compound; symmetry; method; remark; photon energy at which the direct absorption coefficient reaches 1 μm⁻¹ [eV]; calculated onset energy in excess of the band gap E_g [eV]; photon energy at which the direct absorption coefficient reaches 10 μm⁻¹ [eV]; absorption coefficient at 589 nm from direct transitions [per μm]; maximum theoretical PV efficiency for a 0.5-micrometer-thick absorber (direct absorption only) [%]
TlBaPuCl6; P-31c; r²SCAN+rVV10 shifted to the HSE06 gap; -; 5.52; 1.93; 6.07; 0.00; 0.1
FeLi5Si2O8; C2; r²SCAN+U shifted to the HSE06 gap; -; 4.12; 0.10; 4.44; 0.00; 0.0
SnGe3O8; Immm; r²SCAN shifted to the HSE06 gap; -; 4.07; 0.79; 5.53; 0.00; 0.1
AuCs4HCl2; P2/m; r²SCAN+rVV10 shifted to the HSE06 gap; -; 3.58; 0.23; 4.44; 0.00; 0.9
PdFe2MgO6; R3; r²SCAN+U shifted to the HSE06 gap; -; 2.76; 0.03; 2.80; 0.00; 7.7
C12H16FNO4; P-1; r²SCAN+rVV10 shifted to the HSE06 gap; -; 4.71; 0.00; 4.79; 0.00; 0.0
C18H18O6Zn; C2; r²SCAN+rVV10 shifted to the HSE06 gap; -; 3.88; 0.24; 3.89; 0.00; 0.1
HfNiBi2O6; P2_1/c; r²SCAN+U shifted to the HSE06 gap; -; 3.98; 0.08; 4.29; 0.00; 0.0
NH4Fe(HCO2)Cl2; C2/c; r²SCAN+U+rVV10 shifted to the HSE06 gap; -; 4.11; 0.43; 5.69; 0.00; 0.0
La8Si5ON14; P-1; r²SCAN shifted to the HSE06 gap; -; 3.65; 0.25; 3.96; 0.00; 0.8
KAlMo2O8; P-3m1; r²SCAN shifted to the HSE06 gap; -; 5.55; 0.12; 5.69; 0.00; 0.0
SrBi4Fe4TiO15; Cm; r²SCAN+U shifted to the HSE06 gap; -; 3.85; 0.31; 4.00; 0.00; 0.2
KCu5V3O13; P-1; r²SCAN shifted to the HSE06 gap; -; 3.35; 0.08; 3.58; 0.00; 2.1
C11H20Cl3NO3; P2_1; r²SCAN+rVV10 shifted to the HSE06 gap; -; 5.91; 0.13; 6.41; 0.00; 0.0
KTl2PrI6; R3; r²SCAN+rVV10 shifted to the HSE06 gap; 4f levels left out; 3.75; 0.08; 3.91; 0.00; 0.4
SnErKCl6; P312; r²SCAN+rVV10 shifted to the HSE06 gap; 4f levels left out; 4.80; 0.07; 4.89; 0.00; 0.0